DFT results

We ran r²SCAN on an O atom (bonded to 1 In and 2 Ga; 2.28 Å from the defect) at interstitial H (charge -1; as H on metal; nearest metals Ga at 1.7 Å, Ga at 1.8 Å, Ga at 2.5 Å, In at 2.8 Å and Ga at 3.2 Å) in amorphous InGaZnO4 (cooled at 270 K/ps) (remark: not checked against measurements; a learned potential made the glass; usually not the lowest form at this charge; includes a lasting rearrangement of the glass; without the cell's charged background, about 0.2 eV higher per unit of positive charge; with the core hole its sign may differ) and found that its O 1s binding energy shift in the initial-state approximation, relative to the O mean in the pristine film is -0.40 eV and its defect-induced initial-state shift in the O 1s binding energy of the same atom is -0.69 eV.

When one triplet O2 molecule in amorphous SiO2 with one OH group to six Si (modelled as Si36O75H6) (at one cell's lowest site, centred 3.07 Å from the nearest atom of the undisturbed glass, closest contact O to H 2.84 Å) is calculated with r2SCAN on r2SCAN+rVV10 geometries (remark: not checked against measurements; the glass is a bond-switching model; the search can miss sites where the gas takes an electron or reacts), the E_sol (vs. free gas, < 0 if bound) is -0.10 eV.

When gaseous ZrCl4 (name: zirconium tetrachloride) is calculated with B2GP-PLYP-D3(BJ)//ωB97X-D3(BJ) (remark: not checked against measurements), the IE_ad is 11.29 eV, the VEA is 0.92 eV, the adiabatic electron affinity is 1.53 eV and the anion VDE is 2.14 eV.

We ran HSE06-D3(BJ)//r2SCAN+rVV10 on the reaction O-H* + Ru(cymene)(chd) → O-Ru(chd)(cymene·H)* (Ru(cymene)(chd) = (1,3-cyclohexadiene)(p-cymene)ruthenium) on β-Si₃N₄(0001) surface with OH and NH densities of 6.0 and 6.0 nm⁻², respectively (1.50 nm² of surface per supercell) (remark: r2SCAN+rVV10 missed its lab check on barriers; a lower path may exist; the saddle may be that of another motion; the slab has a lower form) and found that its barrier height measured from the adsorbed state is 1.83 eV and its TS energy relative to separated reactants is 0.91 eV.